[r²SCAN] InGaZnO₄ quenched into the amorphous state at 270 K ps⁻¹, O atom (bonded to 3 Ga; 3.93 Å from the defect) at interstitial H (charge +1; as a hydroxyl; nearest metals Ga at 2.3 Å, Ga at 2.5 Å, In at 3.2 Å, Ga at 3.4 Å and In at 3.5 Å) (remark: such values missed their lab check; a learned potential made the glass; includes a lasting rearrangement of the glass): ¹⁷O quadrupole coupling C_Q (eQV_zz/h) = 6.34 MHz, EFG tensor asymmetry = 0.13